Q: What does TM give for Ta2MoS4Se2 (space group P-6m2)?
A: The density of states within about 0.2 eV of the Fermi level is 0.591 states/eV per atom.

Task: estimate the vdW-DF-cx result for Rb4F3Br (space group Pmmm) (using the Cs4F3Br cell parameters).
Answer: electron effective mass 0.48 m_e

Q: What does r2SCANh give for Hg3Cd2Se2TeS2 (space group Pm) (P = 4.5 GPa)?
A: The calculated smallest direct gap is 0.665 eV.

Q: What does DFT-r2SCAN give for Ag2CdGeSeTe3 (space group Cm) (Cm order with 50% unlike pairs)?
A: The lattice constant a is 8.786 Å, the lattice constant b is 8.898 Å, the lattice constant c is 7.621 Å, the density is 5.838 g/cm³ and the mean distance to the nearest neighbour is 2.586 Å.